Calculated properties

formula & symmetry & method & calculated band gap [eV] \\
\hline
RbYCl4 & C2/c, No. 15 & HSE06 hybrid DFT & 5.9 \\